{"formula": "InGaAs (In fraction 0.375)/In0.25Al0.375Ga0.375As interface, (001) orientation, at the in-plane lattice constant of In0.375Ga0.625As", "xc": "HSE06 + SOC", "electron barrier from In0.375Ga0.625As into In0.25Al0.375Ga0.375As [eV]": 0.437, "hole barrier from In0.375Ga0.625As into In0.25Al0.375Ga0.375As [eV]": 0.167, "calculated bandgap of In0.375Ga0.625As [eV]": 0.743, "calculated bandgap of In0.25Al0.375Ga0.375As [eV]": 1.35}
{"formula": "GaAsP (P fraction 0.0625)/AlGaAs (Al fraction 0.5) interface, (001) orientation, at the in-plane lattice constant of GaAs", "xc": "HSE06 + SOC", "electron barrier from GaAs0.9375P0.0625 into Al0.5Ga0.5As [eV]": 0.333, "hole barrier from GaAs0.9375P0.0625 into Al0.5Ga0.5As [eV]": 0.269, "calculated bandgap of GaAs0.9375P0.0625 [eV]": 1.35, "calculated bandgap of Al0.5Ga0.5As [eV]": 1.96}
{"formula": "InGaSb (In fraction 0.1875)/AlAsSb (Sb fraction 0.75) interface, (001) orientation, at the in-plane lattice constant of AlAs0.25Sb0.75", "xc": "HSE06 + SOC", "electron barrier from In0.1875Ga0.8125Sb into AlAs0.25Sb0.75 [eV]": 0.300, "hole barrier from In0.1875Ga0.8125Sb into AlAs0.25Sb0.75 [eV]": 0.705, "calculated bandgap of In0.1875Ga0.8125Sb [eV]": 0.468, "calculated bandgap of AlAs0.25Sb0.75 [eV]": 1.47}
{"formula": "NaTaO3/AgTaO3 interface, (001) orientation, at the in-plane lattice constant of SrTiO3", "xc": "a dielectric-dependent hybrid + SOC", "remark": "this method failed a lab check: barrier for electrons", "electron barrier from NaTaO3 into AgTaO3 [eV]": -0.253}
{"formula": "MgSTe (Te fraction 0.75)/MgSeTe (Te fraction 0.375) interface, (110) orientation, at the in-plane lattice constant of GaSb", "xc": "HSE06 + SOC", "electron barrier from MgS0.25Te0.75 into MgSe0.625Te0.375 [eV]": -0.241, "hole barrier from MgS0.25Te0.75 into MgSe0.625Te0.375 [eV]": 0.302, "calculated bandgap of MgS0.25Te0.75 [eV]": 2.78, "calculated bandgap of MgSe0.625Te0.375 [eV]": 2.84}
{"formula": "Hg0.6875Zn0.3125Te/Hg0.0625Zn0.9375Te on Zn0.875Cd0.125Te(001)", "xc": "HSE06 + SOC", "electron barrier from Hg0.6875Zn0.3125Te into Hg0.0625Zn0.9375Te [eV]": 1.12, "hole barrier from Hg0.6875Zn0.3125Te into Hg0.0625Zn0.9375Te [eV]": 0.381, "calculated bandgap of Hg0.6875Zn0.3125Te [eV]": 0.242, "calculated bandgap of Hg0.0625Zn0.9375Te [eV]": 1.74}
{"formula": "ZnCdSe (Zn fraction 0.25)/MgSeTe (Te fraction 0.5) interface, (001) orientation, at the in-plane lattice constant of Zn0.25Cd0.75Se", "xc": "HSE06 + SOC", "electron barrier from Zn0.25Cd0.75Se into MgSe0.5Te0.5 [eV]": 1.33, "calculated bandgap of Zn0.25Cd0.75Se [eV]": 1.54, "calculated bandgap of MgSe0.5Te0.5 [eV]": 2.73}
{"formula": "In0.5Ga0.5As0.5P0.5/AlAsP (P fraction 0.25) interface, (001) orientation, at the in-plane lattice constant of GaAs", "xc": "HSE06 + SOC", "electron barrier from In0.5Ga0.5As0.5P0.5 into AlAs0.75P0.25 [eV]": 0.0896, "hole barrier from In0.5Ga0.5As0.5P0.5 into AlAs0.75P0.25 [eV]": 0.531, "calculated bandgap of In0.5Ga0.5As0.5P0.5 [eV]": 1.32, "calculated bandgap of AlAs0.75P0.25 [eV]": 1.94}
{"formula": "InAs/In0.25Al0.0625Ga0.6875Sb interface, (001) orientation, at the in-plane lattice constant of AlSb", "xc": "HSE06 + SOC", "electron barrier from InAs into In0.25Al0.0625Ga0.6875Sb [eV]": 0.813, "hole barrier from InAs into In0.25Al0.0625Ga0.6875Sb [eV]": -0.535, "calculated bandgap of InAs [eV]": 0.175, "calculated bandgap of In0.25Al0.0625Ga0.6875Sb [eV]": 0.453}
{"formula": "In0.1875Ga0.8125As0.6875Sb0.3125/In0.1875Al0.8125As0.75Sb0.25 on InP(001)", "xc": "HSE06 + SOC", "electron barrier from In0.1875Ga0.8125As0.6875Sb0.3125 into In0.1875Al0.8125As0.75Sb0.25 [eV]": 0.646, "hole barrier from In0.1875Ga0.8125As0.6875Sb0.3125 into In0.1875Al0.8125As0.75Sb0.25 [eV]": 0.416, "calculated bandgap of In0.1875Ga0.8125As0.6875Sb0.3125 [eV]": 0.569, "calculated bandgap of In0.1875Al0.8125As0.75Sb0.25 [eV]": 1.63}
{"formula": "InGaAs (In fraction 0.1875)/AlP interface, (001) orientation, at the in-plane lattice constant of GaAs", "xc": "HSE06 + SOC", "electron barrier from In0.1875Ga0.8125As into AlP [eV]": -0.142, "hole barrier from In0.1875Ga0.8125As into AlP [eV]": 0.994, "calculated bandgap of In0.1875Ga0.8125As [eV]": 1.03, "calculated bandgap of AlP [eV]": 1.89}
{"formula": "InGaAs (In fraction 0.5)/Al0.5Ga0.5As0.5Sb0.5 interface, (001) orientation, at the in-plane lattice constant of In0.25Al0.75As", "xc": "HSE06 + SOC", "electron barrier from In0.5Ga0.5As into Al0.5Ga0.5As0.5Sb0.5 [eV]": 0.838, "hole barrier from In0.5Ga0.5As into Al0.5Ga0.5As0.5Sb0.5 [eV]": -0.202, "calculated bandgap of In0.5Ga0.5As [eV]": 0.727, "calculated bandgap of Al0.5Ga0.5As0.5Sb0.5 [eV]": 1.36}
{"formula": "Zn0.5Cd0.5Se/Zn0.25Mg0.75Se on Zn0.625Cd0.375Se(001)", "xc": "HSE06 + SOC", "electron barrier from Zn0.5Cd0.5Se into Zn0.25Mg0.75Se [eV]": 0.739, "hole barrier from Zn0.5Cd0.5Se into Zn0.25Mg0.75Se [eV]": 0.652, "calculated bandgap of Zn0.5Cd0.5Se [eV]": 1.74, "calculated bandgap of Zn0.25Mg0.75Se [eV]": 3.14}
{"formula": "GaAs0.625Sb0.375/In0.5Al0.125Ga0.375As on In0.375Al0.625As(001)", "xc": "HSE06 + SOC", "electron barrier from GaAs0.625Sb0.375 into In0.5Al0.125Ga0.375As [eV]": -0.274, "hole barrier from GaAs0.625Sb0.375 into In0.5Al0.125Ga0.375As [eV]": 0.382, "calculated bandgap of GaAs0.625Sb0.375 [eV]": 0.766, "calculated bandgap of In0.5Al0.125Ga0.375As [eV]": 0.874}
{"formula": "InGaAs (In fraction 0.4375)/InAsP (P fraction 0.75) interface, (001) orientation, at the in-plane lattice constant of In0.375Al0.625As", "xc": "HSE06 + SOC", "electron barrier from In0.4375Ga0.5625As into InAs0.25P0.75 [eV]": 0.153, "hole barrier from In0.4375Ga0.5625As into InAs0.25P0.75 [eV]": 0.235, "calculated bandgap of In0.4375Ga0.5625As [eV]": 0.719, "calculated bandgap of InAs0.25P0.75 [eV]": 1.11}
{"formula": "GaAsSb (Sb fraction 0.5625)/AlAs interface, (001) orientation, at the in-plane lattice constant of In0.125Al0.875As", "xc": "HSE06 + SOC", "electron barrier from GaAs0.4375Sb0.5625 into AlAs [eV]": -0.104, "hole barrier from GaAs0.4375Sb0.5625 into AlAs [eV]": 1.23, "calculated bandgap of GaAs0.4375Sb0.5625 [eV]": 0.786, "calculated bandgap of AlAs [eV]": 1.91}